Task: estimate the HSE06 hybrid DFT result for Ge2 In1 Sb1 Te5 in P3m1, No. 156.
Answer: computed band gap 0.00 eV

Q: What does mBJ give for Cd3MgSe4 in P-43m?
A: The computed band gap is 2.41 eV.

Task: estimate the DFT (PBE) result for a sheet of Mo3SSe5.
Answer: computed band gap 1.48 eV

Task: estimate the GW (G₀W₀@LDA) result for cubic perovskite CsGeBr3.
Answer: computed band gap 1.34 eV

Q: What does DFT-LDA give for ordered W0.25Mo0.75S2 in Imm2, No. 44?
A: The computed band gap is 0.68 eV.

Q: What does DFT (PBEsol) give for Al1 In1 N3 Y1 in Imm2, No. 44?
A: The computed band gap is 1.37 eV.

Task: estimate the HSE06@PBE result for ordered Cd0.5Zn0.5Se0.5Te0.5 in R3m, No. 160.
Answer: computed band gap 1.38 eV

Q: What does GW (G₀W₀@PBE) give for ordered AlP0.5As0.5 in R3m, No. 160?
A: The computed band gap is 2.08 eV.

Task: estimate the PBE+D3(BJ) result for Nb1 S2 Se2 W1 in P-6m2, No. 187 (+1.5% uniaxial deformation along [0001]).
Answer: computed band gap 0.00 eV

Task: estimate the DFT (PBE) result for ordered In0.5Ga1.5BP3 in P3m1, No. 156.
Answer: computed band gap 0.19 eV

Q: What does r2SCAN+SOC give for In2Ga2AsSb3 in Imm2 (at 0.5 GPa)?
A: The computed band gap is 0.00 eV.

Q: What does MS2 give for rock-salt RbI?
A: The computed band gap is 4.53 eV.
As measured, it has a band gap of 6.3 eV (NaCl structure).

Q: What does HSE06@PBE give for RbCsGeF6 in P3m1?
A: The computed band gap is 8.10 eV.

Task: estimate the HSE06@PBE result for ordered CdS0.875Se0.125 in P3m1, No. 156.
Answer: computed band gap 1.73 eV

Q: What does HSE06@PBE give for ordered Na0.5Li0.5Ta0.5Nb0.5O3 in C2, No. 5?
A: The computed band gap is 5.85 eV.

Q: What does HSEsol give for beta-Sn3N4?
A: The computed band gap is 1.31 eV.
Measurements on Sn3N4 (γ, spinel, Fd-3m) find a band gap of 1.6 eV (direct, approximate).

Task: estimate the HSE06@PBE result for Hf1 O4 Si1 in I-4m2, No. 119.
Answer: computed band gap 5.84 eV
When Hf1 O4 Si1 (amorphous) is measured, the band gap is 6.0 eV.

Task: estimate the DFT (PBE) result for I6 Na2 Pd1 in I4/mmm, No. 139 (remark: doubtful: the gap is so narrow that the bands may be crossed or inverted).
Answer: computed band gap 0.05 eV

Q: What does DFT-LDA give for ordered Hf0.5Zr0.5O2 in P-4m2, No. 115 ((001) plane strained biaxially by +0.75%)?
A: The computed band gap is 4.02 eV.

Task: estimate the optB86b-vdW result for C2 Mo3 N4 Ti3 in P3m1, No. 156 (in the unit cell of Hf3Mo3C2N4).
Answer: computed band gap 0.00 eV

Task: estimate the HSE06 hybrid DFT result for α-TiNBr in Pmmn, No. 59 (-3% uniaxial deformation along [001]).
Answer: computed band gap 1.57 eV

Q: What does DFT (PBEsol) give for Ag1 Cu1 Sn2 in P-6m2, No. 187?
A: The computed band gap is 0.00 eV.

Q: What does HSE06 hybrid DFT give for ordered Ge0.25Si0.75 in R3m, No. 160 ((0001) plane strained biaxially by +3%)?
A: The computed band gap is 1.00 eV.

Task: estimate the rSCAN result for Fe1 Li3 N2 in Ibam, No. 72 (+3.6% shear, axes [001] and [100]).
Answer: computed band gap 0.00 eV